Calculated properties

Formula, Symmetry, Method, net magnetic moment μ [μB per atom], lab value
manganese selenide (MnSe2), "Pnma, No. 62", GGA-PBEsol, 0.00, "MnSe2 (P-3m1): saturation moment per atom = 1.3 μB (monolayer, film, approximate, MBE-grown on GaSe-seeded GaAs)"